## Al$_{3}$PdZr$_{2}$ in R-3m, no. 166
DFT (r2SCAN) results
permittivity at 633 nm (ε1): -1.6
permittivity at 633 nm (ε2): 18